With GGA-PBEsol, we obtain for rhombohedral AlBiO3 (P1 starting geometry) a calculated smallest direct gap of 2.925 eV.

With r2SCAN meta-GGA, we obtain for SrFe2P4O14 [P-1] (spins ferromagnetic) (remark: doubtful: it includes the strain energy of another functional's geometry) a formation energy of -2.39 eV per atom.